First-principles data

Calculations on HfRhPt6 (P4/mmm) with r²SCAN yield a wavelength (dip in reflectance) of 660 nm and a reflectance (dip in reflectance) of 58 %. With r²SCAN, we obtain for NiRh₃Pt₄ (No. 139) a states at the Fermi level of 1.22 per eV per atom. Calculations on Er₂O₂(CN₂) (No. 164) with r²SCAN yield a mean electron effective mass of 0.70 electron masses. With r²SCAN, we obtain for Cs2RbRh3F12 (R-3m) a hole mass (in the ab plane) of 7.5 m_e and a hole mass (along c) of 40 m_e.